A neutral Ir vacancy (V_{Ir}) (site 2 of 2) in orthorhombic Y5Ir2Pb in Fmmm (32 atoms/cell) was studied in OFR2, where its DOS near EF (about ±0.4 eV) equals 0.964 states/eV per atom.

Within DFT-r2SCAN, a neutral Ru vacancy in Ba2TiRuO6 in Fm-3m (40-atom cell) (remark: doubtful: the average over energy may be far from the value at the Fermi level itself, and can even change the other way) is found to have a DOS near EF (about ±0.4 eV) of 0.505 states/eV per atom.

Within PBEsol+DMFT, a substitutional Sc impurity at the Fe site (Sc_{Fe}) (next to 8 Fe) in D03 Fe3Ga in Fm-3m (site fraction 1/24) is found to have a largest long-lived d-shell local moment in the paramagnetic state of 2.371 Bohr magnetons and an instantaneous d-shell moment (maximum over sites) of 2.641 Bohr magnetons.

rhombohedral Cd3Zn2SeTe4 in R3m was studied in DFT (LDA) (remark: doubtful: the gap is so narrow that the bands may be inverted), where its electron band mass equals 0.04 mₑ.

A substitutional Fe impurity at the Pt site (Fe_{Pt}) (site 2 of 4) in trigonal PtSeTe in P3m1 (dopant: Fe, 6.25%) was studied in r2SCAN+rVV10, where its cell length a equals 3.891 angstrom, its unit cell dimension c equals 20.79 angstrom, its average distance from the impurity site to the 6 nearest atoms equals 2.527 angstrom and its ΔV/V (per-atom volumes) equals -0.177 %.

Within DFT (LDA), a neutral Sc vacancy (V_{Sc}) in rhombohedral Sc2IrNi3 in R-3m (24-atom cell, chemical potentials of the pure elements) (remark: doubtful: it includes the strain energy of another functional's geometry) is found to have an E_f of 3.30 eV.

monoclinic In4Sn5(010) in C2/m (4.8 Å thick film) was studied in DFT-r2SCAN, where its DOS near EF (about ±0.2 eV) equals 0.409 states/eV per atom.

Within DFT-PBEsol, the (100) surface of La4SnSe3 in I4/mmm (6.1 Å film) is found to have a vacuum work function of 3.05 eV.

Within DFT-r2SCAN, a thin (100)-oriented layer of Mn2ZrGe2 (~8 Å thick, indexed on the ordered crystal's axes, outermost Mn replaced by Ti) (remark: doubtful) is found to have a net magnetization of 0.32 μB/atom.

A thin (10-11)-oriented layer of Ti3In2 (film thickness ~8 Å, {411}-oriented with respect to the parent cubic axes, Al in place of the outermost In) was studied in MGGAC, where its net magnetization equals 0.64 μB/atom.

Within MACE-MPA-0+D3(BJ) (machine-learned potential), monoclinic Ca4Bi4O8IBr3 in Cm is found to have a shear sound speed (polycrystalline) of 1.668 km/s and a Debye temperature derived from elastic moduli of 204.4 K.

Within HISS, the (10-10) surface of Y3CuAl3Si2 in P-62m (17.8 Å film) is found to have a theoretical band-gap energy of 0.00 eV.

A neutral Ru vacancy (site 4 of 5) in Ru5Rh4Pt in Pm (40-atom cell, from the pure elements) was studied in DFT-PBEsol, where its E_f equals 1.72 eV.

The (110) surface of Ba2MgSO6 in Fm-3m (11.0 Å film) was studied in DFT-r2SCAN, where its VBM depth below vacuum equals 5.17 eV.

A substitutional Ge impurity at the S site (Ge_{S}) (3-fold site) in chalcostibite copper antimony disulphide in Pnma (site fraction 1/16) was studied in DFT (LDA), where its theoretical HOMO-LUMO gap equals 0.000 eV.

Ni7Si3 in C2/m was studied in BEEF-vdW, where its DOS near EF (about ±0.2 eV) equals 0.534 states/eV per atom.

Within SOGGA, Zn substituting for Ga (4-fold site) in Sr2Pt4Ga3Si in C222 (1 in 9) is found to have a DOS near EF (about ±0.4 eV) of 0.443 states/eV per atom.

A neutral Sb vacancy (V_{Sb}) (site 1 of 2) in triclinic ordered InAs0.5Sb0.5 in P1 (32 atoms/cell) was studied in DFT-r2SCAN, where its total spin moment per cell equals 0.990 Bohr magnetons and its highest spin magnetic moment among all atomic sites equals 0.157 Bohr magnetons.

A two-dimensional (2D) nanosheet of hexagonal Te2Se in P63mc (thickness of 4 layers) was studied in rVV10 (remark: doubtful), where its vacuum work function equals 5.87 eV.

Within r2SCAN+SOC, a substitutional Ga impurity at the Al site (Ga_{Al}) in tetragonal Rh2CuAl in P4/mmm (site fraction 1/8) is found to have a ΔE_sub of 0.71 eV.

monoclinic Ta3W2Mo in P2/m was studied in vdW-DF3-opt2 (remark: doubtful: it includes the strain energy of another functional's geometry), where its formation energy equals -0.07 eV/atom.

Within DFT-PBEsol, a substitutional Au impurity at the vanadium site (Au_{V}) in monoclinic Ca3V2O8 (tricalcium divanadate) in C2/m (site fraction 1/8) is found to have a total spin moment per cell of 2 Bohr magnetons and a highest spin magnetic moment among all atomic sites of 0.426 Bohr magnetons.

Within DFT-r2SCAN, tetragonal Co2NiAg in P4mm is found to have a DOS near EF (about ±0.2 eV) of 0.700 states/eV per atom, an average Fermi velocity of 3.932 10⁵ m/s, a spin polarisation near the Fermi level of -62.21 % and a highest spin magnetic moment among all atomic sites of 1.902 Bohr magnetons.

Within DFT-HSE06, the (11-20) surface of MgB in R-3m (6.2 Å film) (remark: doubtful) is found to have a DOS near EF (about ±0.2 eV) of 0.245 states/eV per atom.

A neutral Bi vacancy (V_{Bi}) in tetragonal La3Sn4Bi in I4/mcm (32-atom cell, chemical potentials of the pure elements) was studied in DFT-PBEsol, where its E_f equals 1.62 eV.

A substitutional Pb impurity at the In site (Pb_{In}) in orthorhombic InGa2N3 in Pmn21 (site fraction 1/4) was studied in DFT-PBEsol, where its ΔE_sub equals 2.15 eV.

Within N12, triclinic ScPd4Au5(001) in P-1 (12.1 Å thick film) (remark: doubtful: it includes the strain energy of another functional's geometry) is found to have a surface energy σ of 1.29 J/m^2.

Within DFT-PBEsol, orthorhombic HfGe6C7 in Imm2 is found to have a hole effective mass (harmonic mean over directions) of 0.537 mₑ.

A neutral Sn vacancy (V_{Sn}) (site 4 of 5) in trigonal ordered Sn0.3125Ge0.625Si0.0625 in P3m1 (48-atom cell, chemical potentials of the pure elements) was studied in SG4 (remark: doubtful: it includes the strain energy of another functional's geometry), where its E_f equals 1.70 eV.

A two-dimensional (2D) nanosheet of CdI2-type vanadium dibromide in P-3m1 (layer count 1) was studied in HSE06+D3 (remark: not the ground state), where its highest spin magnetic moment among all atomic sites equals 2.697 Bohr magnetons.

Within DFT-PBEsol, a neutral P-on-In antisite (site 1 of 3) in In7GaP8 in Fmm2 (32-atom cell) (remark: doubtful) is found to have a total spin moment per cell of 0.329 Bohr magnetons and a highest spin magnetic moment among all atomic sites of 0.047 Bohr magnetons.

The (110) facet of zircon-type yttrium chromate(V) (7.5 Å thick film) was studied in BLYP, where its net magnetization equals 0.17 μB/atom.